{"formula": "amorphous Al2O3 bearing 7.2 OH groups per square nanometer", "case": "Hf atom (bonded to 4 N, and to O of the surface) of intact adsorbed Hf(NEt2)4, coverage 0.45 × 10¹⁴ cm⁻²", "xc": "r2SCAN ΔSCF on r2SCAN+rVV10 geometries", "remark": "not checked against measurements; one small patch, and a learned potential made the glass; the surface is metastable, as it has a lower form; at best metastable, as a reacted form is lower; less sure for a transition metal in a compound", "core-level Hf 4f7/2 binding-energy shift (relative to Hf bonded to 4 N in gaseous Hf(NEt2)4) [eV]": -0.52, "initial-state part of the Hf 4f7/2 shift (relative to Hf bonded to 4 N in gaseous Hf(NEt2)4) [eV]": 0.05, "final-state (screening) part of the Hf 4f7/2 shift (relative to Hf bonded to 4 N in gaseous Hf(NEt2)4) [eV]": -0.57}
{"formula": "Ag(111) (clean surface)", "case": "ordered monolayer of the phosphonic acid C12H24F3O3P (R-PO(OH)2 → RPO3H* + ½ H2, R = 12,12,12-trifluorododecyl), molecular coverage 4.63 nm⁻², 1 per periodic cell", "xc": "rev-vdW-DF2", "remark": "this kind of calculation missed its lab check", "SAM thickness (uncoated surface's top atom to molecules' top atom, H atoms excluded) [Å]": 16.6}
{"formula": "wurtzite AlN", "sg": "P63mc", "case": "Y on Al's site next to a vacancy of Al, charge -1, spin 1, about Cs symmetry, nucleus: N with 4 Al at 1.88 to 1.89 Å, 2.89 Å from the atom with the most spin, mean of 2 alike", "xc": "DD-PBE0 on HSE06 geometries", "¹⁴N isotropic hyperfine coupling constant [MHz]": 1.54, "¹⁴N anisotropic hyperfine constant b (A∥ = a + 2b) [MHz]": 0.93, "e²Qq/h (¹⁴N) [MHz]": -0.08, "net spin within the atom's Voronoi cell [electrons]": 0.030}
{"formula": "one Ta atom on free-standing monolayer 1H-MoS2 with one S vacancy in the top face, under 4% biaxial tensile strain", "xc": "RPBE on r2SCAN+rVV10 geometries", "remark": "the same calculation in r2SCAN+rVV10 missed its lab check", "−ΔE_ads at the most stable site, relative to the free atom [eV]": 5.70, "energy of the transition state for crossing the sheet, with the free atom as zero [eV]": -3.31, "most favourable site energy, adatom on the perfect sheet taken as zero [eV]": -2.88, "ΔETS for passing through the sheet (ref. adatom on pristine sheet) [eV]": -0.49}
{"formula": "monoclinic HfO2", "sg": "P21/c", "case": "Al(Hf)-S(O) complex, most stable configuration of each charge state", "xc": "r²SCAN", "remark": "not checked against measurements", "relaxation volume in charge state +3 with the Fermi level at the valence band maximum [Å³]": 0.9, "relaxation volume of the defect with charge +3, electron chemical potential at the CBM [Å³]": 3.5, "slope of defect formation energy vs. (001) biaxial tensile strain, charge state +3, Fermi level at VBM [meV/%]": -106, "dE_f/dε (uniaxial stress ∥ [100], tensile ε > 0, q = +3, EF = E_VBM) [meV/%]": 62}
{"formula": "atomic Cl adsorbed on Si-terminated PtSi(011) (axes b < a < c) precovered with 6.3 Cl per nm²", "case": "slab cell with a surface area of 1.58 nm²", "xc": "rev-vdW-DF2", "remark": "the layer rearranges into a higher form than its reference, and a lower one may exist", "net charge of the adsorbed species by Bader analysis [e]": -0.70, "adsorbate-induced work function change [eV]": -0.02, "highest harmonic vibrational frequency of the adsorbate [cm-1]": 339}
{"formula": "CH3 adsorbed on the Al(CH3)-precovered (6.6 nm⁻²), Al/Co-terminated CoAl(110) surface", "case": "slab cell with a surface area of 0.91 nm²", "xc": "rev-vdW-DF2", "remark": "this method missed its lab check on clean surfaces; the layer rearranges into a higher form than its reference, and a lower one may exist", "adsorption energy (negative values indicate binding) [eV]": -1.33, "change in adsorption energy relative to the clean surface (positive = weaker binding) [eV]": 0.97}
{"formula": "hexagonal GeO2", "case": "V(O), spin-polarized, total moment 0 μB at charge state +2 and 1 μB at charge state +1", "xc": "DD-r2SCAN", "remark": "one charge is never the lowest (negative U); one vibration describes it poorly; an unsure charge correction; such values missed their lab check", "HR factor, q = +2, starting at the q = +1 geometry": 91, "effective vibrational energy ħΩ of the charge +2 state along the +2/+1 configuration coordinate [meV]": 24, "effective vibrational energy ħΩ of the charge +1 state along the +2/+1 configuration coordinate [meV]": 25, "full width at half maximum of the emission band at 0 K for hole capture at charge +1 [eV]": 0.51}